First-principles data

| Formula | System | Method | Remark | C_Q (e²qQ/h) of ¹⁷O [MHz] | Quadrupolar asymmetry parameter ηQ |
|---|---|---|---|---|---|
| amorphous InGaZnO4 (cooled at 3 K/ps) | O atom (bonded to 2 In, 1 Ga and 1 Zn; 3.87 Å from the defect) at an O vacancy (charge +2; the missing O was bonded to 1 In, 1 Ga and 2 Zn; nearest metals Zn at 2.2 Å, In at 2.5 Å, Ga at 2.7 Å, Zn at 3.0 Å and In at 3.5 Å) | DFT (r2SCAN) | such values missed their lab check; a learned potential made the glass; includes a lasting rearrangement of the glass | -1.73 | 0.70 |